Computed values

According to PBEsol on r²SCAN geometries, Ta_i in hafnium monocarbide (HfC) (Fm-3m, no. 225) (remark: not checked against measurements) has a heat of solution of Ta from bulk tantalum of 9.97 eV.
At the optB86b-vdW on r²SCAN geometries level, Sn_Ti in titanium monosilicide (TiSi) (Pnma, no. 62) (chemical potentials bounded by the elemental phases or spontaneous vacancy formation, competing compounds not considered) (remark: not checked against measurements) shows a Sn impurity formation energy in the Ti-rich limit, referenced to bulk Sn of 4.65 eV and a Sn impurity formation energy in the Si-rich limit, referenced to bulk Sn of 3.10 eV.
According to PBEsol on rescaled r²SCAN geometries, Ar_i in tungsten mononitride (WN) (Pm-3m, no. 221) (Ar replaces N and the displaced N goes off-lattice (lowest-energy site), 4 W/9 N neighbours, vs. Ar gas) (remark: not checked against measurements; the lowest interstitial has a host atom off its site, which may take a high barrier to reach; in the undisturbed crystal it would dissolve less, bind to vacancies much more strongly and perhaps move faster; the small cell strains the interstitial, raising its energy) has a solution energy E_sol excluding zero-point energy of 8.89 eV and an E_sol incl. r2SCAN ZPE of 8.94 eV.
At the RPBE on r²SCAN geometries level, Cu on Al's site in Ru2Al3 (I4/mmm) (the lowest of the inequivalent sites, rich limits set by the pure elements or spontaneous vacancies, ignoring other compounds) (remark: not checked against measurements) shows a Cu impurity formation energy in the Ru-rich limit, referenced to bulk Cu of 0.51 eV and a Cu impurity formation energy in the Al-rich limit, referenced to bulk Cu of 1.63 eV.